DFT results

Compound, Symmetry, Theory, Remark, Highest-frequency Γ mode without LO–TO splitting [1/cm]
GeHgS2, P3m1, PET-OMat-S (machine-learned potential), without LO-TO splitting, 394